1. gaseous InMe(PH3), name: methyl(phosphine)indium: binary-encounter-Bethe (BEB) theory on Hartree-Fock orbitals with an ωB97M-V threshold (remark: not checked against measurements) total ionisation cross section σ_ion for 8 eV electrons 0.324 Å², total ionisation cross section σ_ion for 10 eV electrons 1.09 Å², total ionisation cross section σ_ion for 12 eV electrons 1.97 Å², total ionisation cross section σ_ion for 15 eV electrons 3.50 Å², total ionisation cross section σ_ion for 20 eV electrons 6.45 Å², total ionisation cross section σ_ion for 30 eV electrons 9.97 Å²
2. monoclinic hafnium oxide in P21/c, Hf interstitial, spin state with total moment 0 μB for defect charge +2 and 1 μB for defect charge +1: r2SCAN meta-GGA (remark: this method missed its lab check) ε(2+/1+) − Ev 3.47 eV, Ec − ε(2+/1+) 1.12 eV